Simulation summary

Mg4Hf3ZrRh4Ga4 (space group P-43m) / DFT-r2SCAN / optical constant n at 193 nm 1.336 / optical constant k at λ = 193 nm 2.281
B2 RuAl (space group Pm-3m) / DFT (LDA) / optical constant n at 193 nm 2.965 / optical constant k at λ = 193 nm 1.283
Mg2HfZrRh2Ga2 (space group P-4m2) / DFT-PBEsol / optical constant n at 193 nm 1.308 / optical constant k at λ = 193 nm 2.021
BaSrTaNbO6 (space group F-43m) / DFT-r2SCAN / optical constant n at 193 nm 2.514
CsKOs2F12 (space group R-3m) / DFT-PBEsol (remark: doubtful: two programs disagree under PBEsol) / optical constant n at 193 nm 1.488
SnZnTe2 (space group Pmmn) / rev-vdW-DF2 / optical constant n at 193 nm 1.217 / optical constant k at λ = 193 nm 2.252